DFT results

LaBa2KF8 (111) surface in I4/mmm
functional: DFT (r2SCAN)
surface energy: 0.5 J/m²

OsSbTe (010) surface in P21/c
functional: r2SCAN+rVV10
surface energy: 1.4 J/m²

Cu2PbSiS4 (01-11) surface in P3221
functional: DFT (r2SCAN)
remark: may be polar
surface energy: 0.4 J/m²

Cu3BaSe3 (010) surface in Immm
functional: DFT (r2SCAN)
surface energy: 0.3 J/m²

AgMg2InSe4 in Cm, (010) surface
functional: DFT (r2SCAN)
surface energy: 0.4 J/m²

K3Na(SO4)2 in P-3m1, (0001) surface
functional: r2SCAN+rVV10
surface energy: 0.5 J/m²

Ga3CuHf2 (010) surface in Cm
functional: r2SCAN+rVV10
surface energy: 2.0 J/m²

Hf5ScSi4 (011) surface in Amm2
functional: DFT (r2SCAN)
surface energy: 2.1 J/m²